MoW2N3 [C2], W_Mo (q = 0), 36-atom cell, from the pure elements by PBEsol -> formation enthalpy 0.51 eV
Hf2Ag4S4TeSe [Cm] by PBEsol -> mixing energy relative to Ag2HfS2Se and Ag2HfS2Te in the C2/m structure 8.562 meV per atom